| formula | symmetry | case | theory | remark | energy of formation [eV] |
|---|---|---|---|---|---|
| VWS4 | Amm2 | neutral Vac_S (next to 3 V), (10-10) biaxial strain ε = -3%, 24-atom cell, relative to the pure elements | PBE+D3(BJ) | - | 2.09 |
| InScO3 | R-3 | neutral In_Sc, 40-atom cell, μ_i = μ_i(pure element) | AM05 | doubtful: it includes the strain energy of another functional's geometry | 4.89 |
| ordered Ge0.75Si0.25 | P-6m2 | neutral V_Ge (site 2 of 3), supercell size: 32 atoms, chemical potential limit: Ge-rich | LAK | - | 2.63 |
| Ga5Al2P2As5 | Cm | neutral As vacancy (site 4 of 5), 42-atom cell, from the pure elements | revPBE+D3(BJ) | doubtful: it includes the strain energy of another functional's geometry | 3.31 |
| Ru2CoCuAl8 | P4/mmm | neutral N interstitial, 24-atom cell, from the pure elements | DFT (LDA) | doubtful: it includes the strain energy of another functional's geometry | -1.22 |
| Cu2ZnCa3O6 | P2/m | neutral Zn_Cu, 24-atom cell, μ_i = μ_i(pure element) | DFT-PBE | - | -0.75 |
| InGaAsSb | R3m | neutral As-on-In antisite, 28-atom cell, from the pure elements | DFT-PBE | - | 1.49 |
| NiCoTa2Si2 | R3m | neutral V_Co, 24-atom cell, μ_i = μ_i(pure element) | PET-OMat-S (machine-learned potential) | - | 1.67 |
| MoW2Si6 | C222 | neutral V_Si (next to 3 Mo, 5 Si and 2 W), 36-atom cell, μ_i = μ_i(pure element) | SevenNet-0 (machine-learned potential) | - | 0.53 |
| MoWS3Se | P3m1 | neutral S_Mo (next to 6 S), 36-atom cell, μ_i = μ_i(pure element) | DFT-PBE | doubtful: it includes the strain energy of another functional's geometry | 6.06 |
| GaLiS2 | Pmn21 | neutral V_S (next to 3 Ga and 1 Li), 32-atom cell, μ_i = μ_i(pure element) | PET-OMat-S (machine-learned potential) | - | 2.79 |
| SnNbS4 | P3m1 | neutral S_i, 24-atom cell, μ_i = μ_i(pure element) | r2SCAN+D3(BJ) | - | 0.97 |
| Si6C5Ge | P1 | neutral Ge_C (site 1 of 5), 24-atom cell, μ_i = μ_i(pure element) | PET-OMat-S (machine-learned potential) | - | 2.87 |
| ZrPtSi | F-43m | neutral Li interstitial, 24-atom cell, from the pure elements | DFT-PBE | doubtful: it includes the strain energy of another functional's geometry | 0.85 |
| orthorhombic RuB2 | - | neutral B_i, supercell size: 24 atoms, chemical potential limit: B-rich | revTPSS | doubtful: it includes the strain energy of another functional's geometry | 2.63 |
| hexagonal CdS | - | neutral Li_i, supercell size: 36 atoms, chemical potential limit: Cd-rich | PET-OMat-S (machine-learned potential) | - | -0.62 |
| ordered Ga0.75Al0.25As | P3m1 | neutral V_As (site 1 of 4), 32-atom cell, μ_i = μ_i(pure element) | DFT (LDA) | doubtful: it includes the strain energy of another functional's geometry | 3.83 |
| B20 CoSi | P213 | neutral O_i, supercell size: 32 atoms, chemical potential limit: Co-rich | DFT (LDA) | doubtful: it includes the strain energy of another functional's geometry | 1.74 |
| SnGe3SSe3 | Pm | neutral Ge vacancy (next to 1 S and 2 Se), 32-atom cell, from the pure elements | PET-OMat-S (machine-learned potential) | doubtful: it includes the strain energy of another functional's geometry | 1.04 |
| ZnCdMg6O8 | P4/mmm | neutral V_Mg (site 1 of 3), 32-atom cell, μ_i = μ_i(pure element) | MACE-MPA-0+D3(BJ) (machine-learned potential) | - | 5.80 |
| Mo2S3Se | P3m1 | neutral S vacancy (site 2 of 3), 24-atom cell, from the pure elements | PBE+D3(BJ) | - | 3.41 |
| Al2NP | R-3m | neutral Al vacancy, 28-atom cell, from the pure elements | DFT-PBEsol | - | -1.18 |
| SnZrSe4 | C2/m | neutral Sn_Zr, 36-atom cell, μ_i = μ_i(pure element) | DFT (LDA) | doubtful: it includes the strain energy of another functional's geometry | 3.11 |
| CaF2 | Fm-3m | neutral Ca vacancy, 24-atom cell, F-rich | DFT-PBEsol | doubtful: it includes the strain energy of another functional's geometry | 2.17 |
| SrSnO3 | Imma | neutral Sr vacancy, 30-atom cell, from the pure elements | SevenNet-0 (machine-learned potential) | - | 8.40 |
| Zn2Ni3O8 | P63mc | neutral V_Zn (6-fold site), 26-atom cell, μ_i = μ_i(pure element) | DFT-r2SCAN | - | 6.22 |
| cubic SnTe | - | neutral Cu_i, supercell size: 32 atoms, chemical potential limit: Sn-rich | DFT-PBE | - | 1.09 |
| InScY2N4 | I-4m2 | neutral V_N (next to 2 In, 1 Sc and 3 Y), 32-atom cell, μ_i = μ_i(pure element) | r2SCAN+rVV10 | doubtful: it includes the strain energy of another functional's geometry | 2.84 |
| AlBaBO3F2 | P-62c | neutral V_Ba, 48-atom cell, μ_i = μ_i(pure element) | PET-OMat-S (machine-learned potential) | - | 10.56 |
| CuPt-ordered GaAs0.5Sb0.5 | - | neutral Ga_i, 28-atom cell, μ_i = μ_i(pure element) | revPBE+D3(BJ) | doubtful: it includes the strain energy of another functional's geometry | 1.39 |
| WNbSSe3 | P3m1 | neutral Nb_W, 24-atom cell, μ_i = μ_i(pure element) | vdW-DF2 | doubtful: it includes the strain energy of another functional's geometry | -0.95 |
| rutile GeO2 | - | neutral V_O, supercell size: 24 atoms, chemical potential limit: O-rich | MACE-MPA-0+D3(BJ) (machine-learned potential) | - | 4.81 |